First-principles data

DFT (r2SCAN) predicts that Mo₂PbTl₂O₈ (space group R3̄m, #166) has a ΔEf of -1.79 eV per atom.